Computed values

According to TPSS, Hf4ZnGaN2 (P-6m2) has a ΔEf of -1.1 eV/atom. According to PBEsol+D3(BJ), ZnAu₄Li₃ (P4/mmm) (remark: doubtful: it includes the strain energy of another functional's geometry) has a ΔEf of -0.5 eV/atom. According to LDA, PbP₂Te₄ (R3̄m) has a ΔEf of 0.0 eV/atom. At the r²SCAN level, ZnNi₂Mo (P4/mmm) shows a ΔEf of -0.1 eV/atom. At the LDA level, NiSr₂Ge (R3m) shows a ΔEf of -0.4 eV/atom. At the r²SCAN level, BiAgCaSr (F4̄3m) shows a ΔEf of -0.7 eV/atom. According to r²SCAN+SOC, HfV3Si2C2 (P3m1) has a ΔEf of -0.6 eV/atom. At the SOGGA level, LiBSe₂ (I4̄2d) (remark: doubtful: it includes the strain energy of another functional's geometry) shows a ΔEf of -0.5 eV/atom.